We ran BEEF-vdW on orthorhombic LaPt$_2$Sc (Amm2) and found that its energy of formation is -1.1 eV/atom. We ran TM on tetragonal AlTiW$_2$ (P4$_2$/mmc) and found that its energy of formation is -0.1 eV/atom. We ran r²SCAN+D3(BJ) on rhombohedral InSe$_3$Y (R3c) (remark: doubtful: it includes the strain energy of another functional's geometry) and found that its energy of formation is -1.4 eV/atom. We ran PET-OMAD-S (machine-learned potential) on tetragonal HgI$_4$Li$_2$ (P$\bar{4}$2m) and found that its energy of formation is -0.9 eV/atom. When half-Heusler HfPtPb (F-43m) is calculated with PET-OMat-S (machine-learned potential), the energy of formation is -0.7 eV/atom. We ran PBEsol on SrCaMg4Si2Sn2 (Amm2) and found that its energy of formation is -0.4 eV/atom. We ran optPBE-vdW on monoclinic CuGaHg$_2$STe$_3$ (Cm) and found that its energy of formation is -0.2 eV/atom. We ran PBEsol on tetragonal IrRhSnTi (I$\bar{4}$m2) and found that its energy of formation is -0.7 eV/atom. When Mg₃OSSe (#9) is calculated with HSE06, the energy of formation is -1.8 eV/atom. When HfTa3Nb2C6 (P3m1) is calculated with r2SCAN, the energy of formation is -0.8 eV/atom. When Sc2GeTe (R-3m) is calculated with rev-vdW-DF2, the energy of formation is -1.1 eV/atom. We ran PET-OMat-S (machine-learned potential) on rhombohedral Al$_2$Ga$_2$InSb$_5$ (R3m) and found that its energy of formation is -0.1 eV/atom. When orthorhombic AlGaInN$_3$ (Cmc2$_1$) is calculated with LDA, the energy of formation is -0.9 eV/atom. When hexagonal Ag$_3$Au$_3$Sn$_2$ (P$\bar{6}$m2) is calculated with HSE06, the energy of formation is 0.0 eV/atom. When Mg2Cd4S5Se (Pmm2) is calculated with HSE06, the energy of formation is -0.9 eV/atom. When trigonal BiF$_6$HgLi (P3) is calculated with SevenNet-0 (machine-learned potential), the energy of formation is -2.1 eV/atom. When Mg2Si (P63/mmc) is calculated with PBEsol+D3, the energy of formation is 0.1 eV/atom. Experiment gives Mg2Si (cubic, Fm-3m) a formation enthalpy of -63.59 kJ/mol. When monoclinic Cl$_2$Cs$_2$HfI$_4$ (C2/m) is calculated with LDA, the energy of formation is -2.0 eV/atom. We ran PBEsol on tetragonal CuGa$_3$P$_2$Se$_2$ (P$\bar{4}$m2) and found that its energy of formation is -0.4 eV/atom. When TaNb2Co6Cu3 (Immm) is calculated with r2SCAN, the energy of formation is 0.0 eV/atom. We ran AM05 on tetragonal Ir$_6$RuZr (P4/mmm) and found that its energy of formation is -0.3 eV/atom. When tetragonal AlAu$_2$GaSe$_4$ (I$\bar{4}$2m) is calculated with vdW-DF-cx, the energy of formation is -0.2 eV/atom. When hexagonal HfZn$_3$ (P6$_3$/mmc) is calculated with HSE06 (remark: doubtful: it includes the strain energy of another functional's geometry), the energy of formation is -0.2 eV/atom. When tetragonal AgS$_2$Sc (P$\bar{4}$2$_1$m) is calculated with r2SCAN, the energy of formation is -1.4 eV/atom. When orthorhombic AgAuCaSr (Amm2) is calculated with LDA, the energy of formation is -0.6 eV/atom. We ran HSE06 on TiTa2Mo (P4/mmm) (remark: doubtful: it includes the strain energy of another functional's geometry) and found that its energy of formation is 0.0 eV/atom. We ran PBEsol on tetragonal aluminum monoxycarbide (I$\bar{4}$2d) and found that its energy of formation is -1.3 eV/atom. When tetragonal Ag$_3$HfTi$_2$ (P4/mmm) is calculated with HSE06, the energy of formation is 0.2 eV/atom. When monoclinic N$_2$VWZr (Cc) is calculated with vdW-DF-cx (remark: doubtful: it includes the strain energy of another functional's geometry), the energy of formation is -1.2 eV/atom. We ran MACE-MPA-0 (machine-learned potential) on cubic Al$_2$Pd (Fm$\bar{3}$m) and found that its energy of formation is -0.6 eV/atom. When orthorhombic Al$_9$NbTi$_2$ (Fmmm) is calculated with r2SCAN, the energy of formation is -0.5 eV/atom. We ran r2SCAN on Heusler InMgNi$_2$ (Fm$\bar{3}$m) and found that its energy of formation is -0.2 eV/atom.